LaAc4N5 (space group I4, #79); r2SCAN meta-GGA; theoretical E_g^dir: 0.60 eV; theoretical band gap including spin-orbit coupling: 0.17 eV
SmVO4 (space group I41/amd); HSE06 hybrid DFT (remark: 4f levels left out); theoretical E_g^dir: 4.51 eV
BaCaCoN2 (space group C2/m, #12); r2SCAN meta-GGA; theoretical E_g^dir: 0.57 eV
SrMnNpO5 (space group P-1); HSE06 hybrid DFT; theoretical E_g^dir: 2.26 eV
RbSrGeCl5 (space group C2/c, #15); HSE06 hybrid DFT; theoretical E_g^dir: 4.91 eV; theoretical band gap including spin-orbit coupling: 4.88 eV
Na6BaI8 (space group Fm-3m); HSE06 hybrid DFT; theoretical E_g^dir: 4.64 eV; theoretical band gap including spin-orbit coupling: 4.28 eV; theoretical min. direct gap (incl. SOC): 4.28 eV
C7H6CuN4 (space group Cmcm, #63); r²SCAN+rVV10; theoretical E_g^dir: 1.76 eV
Cr2ReO6 (space group P42/mnm, #136); HSE06 hybrid DFT; theoretical E_g^dir: 1.82 eV
Rb2NaTaS4 (space group P-1, #2); r²SCAN+rVV10; theoretical E_g^dir: 3.08 eV; theoretical band gap including spin-orbit coupling: 2.85 eV
CsUF5 (space group Imma); r²SCAN+U; theoretical E_g^dir: 2.32 eV; theoretical band gap including spin-orbit coupling: 2.11 eV
KTlTcBr6 (space group P-31c, #163); HSE06 hybrid DFT; theoretical E_g^dir: 2.28 eV
Cs3Nd2ScTe6 (space group C2/m); r²SCAN+rVV10 (remark: 4f levels left out); theoretical E_g^dir: 1.91 eV; theoretical band gap including spin-orbit coupling: 1.08 eV; theoretical min. direct gap (incl. SOC): 1.71 eV
C8H12BClN4Se2Zn (space group P-1, #2); HSE06 hybrid DFT; theoretical E_g^dir: 4.39 eV; theoretical band gap including spin-orbit coupling: 4.26 eV
C8H7Br2NO (space group P21/c, #14); HSE06 hybrid DFT; theoretical E_g^dir: 2.97 eV; theoretical band gap including spin-orbit coupling: 2.94 eV
Na2HfSeS2 (space group C2/m); HSE06 hybrid DFT; theoretical E_g^dir: 3.10 eV; theoretical band gap including spin-orbit coupling: 2.75 eV; theoretical min. direct gap (incl. SOC): 3.06 eV
NaCaPO4 (space group Cmcm, #63); HSE06 hybrid DFT; theoretical E_g^dir: 6.66 eV; theoretical band gap including spin-orbit coupling: 6.66 eV